Computed values

Task: estimate the r2SCAN+rVV10 with HSE06 band edges result for Va(Sc) in trigonal Sc2CF2 in P-3m1.
Answer: number of unpaired electrons per defect of charge -2 1 and number of unpaired electrons per defect of charge -3 0.00